formula, case, functional, remark, result
gaseous CoCl(CO)3⁺, "quartet, cation of: tricarbonylchlorocobalt", ωB97X-D3(BJ), a ground state's spin is unsure, Co-Cl distance 2.092 Å; Co-C distance (center to ligand) 2.087 Å; C-Co-C angle 110 degrees; C-Co-Cl angle 109 degrees
gaseous CoCl(CO)3, name: tricarbonylchlorocobalt, ωB97X-D3(BJ), a ground state's spin is unsure, Co-Cl distance 2.157 Å; Co-C distance (center to ligand) 1.920 Å; C-Co-C angle 100 degrees; C-Co-Cl angle 118 degrees
gaseous CoCl2(NCMe)⁺, "quintet, cation of: (acetonitrile)dichlorocobalt", ωB97X-D3(BJ), -, Co-Cl distance (center to ligand) 2.043 Å; Co-N distance 1.970 Å; Cl-Co-Cl angle 126 degrees; Cl-Co-N angle 116 degrees
gas-phase reaction CoCp(CO)2 + SiCl(OSiH3)3 → CoCl(CO)2 + Si(OSiH3)3(cyclo[CHCHCHCHCH]), second reactant: a molecular model of a chloride; surface modeled: silica, ωB97X-D3(BJ), -, Co-Cl distance (new bond in the first product) 2.14 Å; Co-Cl Mayer bond order (new bond in the first product) 0.91; Hirshfeld charge on the Co in the first product 0.17 e; Si-C distance (new bond in the second product) 1.87 Å; Si-C Mayer bond order (new bond in the second product) 0.98; Hirshfeld charge on the Si at the reaction site in the second product 0.56 e
transition state of the gas-phase protolysis Co(tmeda)Cl2 + HI → Co(tmeda)ClI + HCl, quartet path; tmeda: tetramethylethylenediamine, ωB97X-D3(BJ), -, Co-Cl distance (breaking bond) 2.40 Å; Co-Cl Mayer bond order (breaking bond) 0.54; H-I distance (breaking bond) 1.83 Å; H-I Mayer bond order (breaking bond) 0.55; Co-I distance (forming bond) 2.85 Å; Co-I Mayer bond order (forming bond) 0.43
prereactive complex in the gas-phase abstraction reaction of CoCl2 with CH3 forming CoCl and CH3Cl, spin triplet, ωB97X-D3(BJ), spin-contaminated, Co-Cl distance (bond that the reaction breaks) 2.11 Å; Co-Cl Mayer bond order (bond that the reaction breaks) 1.00; C-Cl distance (bond that the reaction forms) 3.07 Å; C-Cl Mayer bond order (bond that the reaction forms) 0.05
gaseous CoCl2(PH3)⁻, "triplet, anion of: dichloro(phosphine)cobalt", ωB97X-D3(BJ), -, Co-Cl distance (center to ligand) 2.259 Å; Co-P distance 2.201 Å; Cl-Co-Cl angle 144 degrees; smallest Cl-Co-P angle 106 degrees; largest Cl-Co-P angle 110 degrees
gaseous CoCl2(OMe2)⁺, "quintet, cation of: dichloro(dimethyl ether)cobalt", ωB97X-D3(BJ), -, Co-Cl distance (center to ligand) 2.044 Å; Co-O distance 1.908 Å; Cl-Co-Cl angle 124 degrees; Cl-Co-O angle 118 degrees
gaseous CoCl2(PH3)⁺, "quintet, cation of: dichloro(phosphine)cobalt", ωB97X-D3(BJ), a ground state's spin is unsure, Co-Cl distance (center to ligand) 2.045 Å; Co-P distance 2.404 Å; Cl-Co-Cl angle 146 degrees; smallest Cl-Co-P angle 106 degrees; largest Cl-Co-P angle 107 degrees
reactant complex of the gas-phase protolysis Co(tmeda)Cl2 + CH3OH → Co(tmeda)(CH3O)Cl + HCl, quartet; tmeda: tetramethylethylenediamine, ωB97X-D3(BJ), -, Co-Cl distance (bond that the reaction breaks) 2.28 Å; Co-Cl Mayer bond order (bond that the reaction breaks) 0.74; H-O distance (bond that the reaction breaks) 0.97 Å; H-O Mayer bond order (bond that the reaction breaks) 0.91; Co-O distance (bond that the reaction forms) 2.35 Å; Co-O Mayer bond order (bond that the reaction forms) 0.21